ZrPt5Zn4 (P4/mmm), neutral Zn vacancy (site 1 of 2), 40-atom cell by r2SCAN+rVV10+SOC => density of electronic states g(E) within roughly 0.4 eV on either side of the Fermi level 0.359 states/eV per atom
Sc4P3Te (#194), neutral vacant Sc site (Vac_Sc) (3-fold site), 48-atom supercell by HSE06 hybrid DFT => density of electronic states g(E) within roughly 0.4 eV on either side of the Fermi level 0.171 states/eV per atom